DFT results

Formula	Case	Functional	Remark	Result
bare a-InGaZnO₄ surface	Ga atom (bonded to 3 C, and to O of the surface) of intact adsorbed GaMe3, areal coverage of 0.86 per square nanometer	HSE06 ΔSCF on r2SCAN+rVV10 geometries	its lab check passed, but had no case like this; one small patch, and a learned potential made the glass; at best metastable, as a reacted form is lower	XPS chemical shift of Ga 2p3/2 from the substrate component -0.94 eV
clean GaN(101̄0)	surface Ga atom (bonded to 3 N, and to N of the adsorbate; level with the adsorbate-free surface's top heavy atom; Ga-N 1.87 to 1.98 Å, Ga-adsorbate N 2.04 Å; one of 2 alike) beside the adsorbed product of the step Hf(NMe2)4 → Hf(NMe2)3* + NMe2*, areal coverage of 1.01 per square nanometer	r2SCAN ΔSCF on r2SCAN+rVV10 geometries	its lab check passed, but had no case like this; the product may have lower forms	XPS chemical shift of Ga 2p3/2 from the substrate component 0.09 eV; initial-state contribution to the Ga 2p3/2 core-level shift relative to the substrate peak 0.03 eV; core-hole screening contribution to the Ga 2p3/2 BE shift relative to the substrate signal 0.06 eV